At the DFT-r2SCAN level, orthorhombic Ta4ReWMnCu in Pmm2 shows an electronic density of states near the Fermi level (within about 0.4 eV) of 0.515 states/eV per atom.
According to DFT (LDA), Pd2CuSn in Pmmn has an electronic density of states near the Fermi level (within about 0.4 eV) of 0.384 states/eV per atom.
At the vdW-DF-cx level, Zr4S6SeTe in P3m1 shows an electronic density of states near the Fermi level (within about 0.4 eV) of 0.243 states/eV per atom.
According to DFT-HSE06, Y4CoRh5Sn4 in Pm (on the lattice of Sc4CoRh5Sn4) (remark: doubtful: the average over energy may be far from the value at the Fermi level itself, and can even change the other way) has an electronic density of states near the Fermi level (within about 0.4 eV) of 0.413 states/eV per atom.
According to DFT-PBEsol, trigonal HfMn3Ga8 in P3m1 (at 6 GPa) has an electronic density of states near the Fermi level (within about 0.4 eV) of 0.443 states/eV per atom, a spin polarisation near the Fermi level of 7.61 % and a maximum spin magnetic moment on a single atom of 3.080 Bohr magnetons.
According to r2SCAN+rVV10, FeNb2S6 in Cm (Cm order with 56% unlike pairs) has an electronic density of states near the Fermi level (within about 0.4 eV) of 0.209 states/eV per atom, a spin polarisation near the Fermi level of -20.25 %, a maximum spin magnetic moment on a single atom of 1.259 Bohr magnetons and an energy per atom referenced to the Cm-ordered phase with 67% unlike pairs of 25.76 meV per atom.
At the DFT-r2SCAN level, rhombohedral Ba4ZrTaRu2O12 in R-3m shows an electronic density of states near the Fermi level (within about 0.4 eV) of 0.225 states/eV per atom, a spin polarisation near the Fermi level of -99.10 % and a maximum spin magnetic moment on a single atom of 0.950 Bohr magnetons.
At the DFT-r2SCAN level, hexagonal Nb2Fe3Co in P6_3/mmc shows an electronic density of states near the Fermi level (within about 0.4 eV) of 1.135 states/eV per atom, a spin polarisation near the Fermi level of -3.50 % and a maximum spin magnetic moment on a single atom of 2.037 Bohr magnetons.
At the DFT-PBEsol level, tetragonal Co3AuN in P-4m2 (remark: not the ground state; doubtful: the average over energy may be far from the value at the Fermi level itself, and can even change the other way) shows an electronic density of states near the Fermi level (within about 0.4 eV) of 1.557 states/eV per atom.
According to DFT-PBEsol, monoclinic Mn2Pd3Ag4Au2 in C2/m (spins alternating (001) planes) has an electronic density of states near the Fermi level (within about 0.4 eV) of 0.419 states/eV per atom, a maximum spin magnetic moment on a single atom of 4.061 Bohr magnetons and an energy referenced to the solution from a ferromagnetic initial guess of 25.20 meV per Mn atom.
At the DFT-HSE06 level, orthorhombic MnFe4Pt3Pd4 in Pmmm (+4.5% shear strain between [100] and [010]) (remark: not the ground state) shows an electronic density of states near the Fermi level (within about 0.4 eV) of 0.333 states/eV per atom, a spin polarisation near the Fermi level of -31.91 % and a maximum spin magnetic moment on a single atom of 4.240 Bohr magnetons.
At the WC level, tetragonal VPd in P4/mmm shows an electronic density of states near the Fermi level (within about 0.4 eV) of 1.023 states/eV per atom.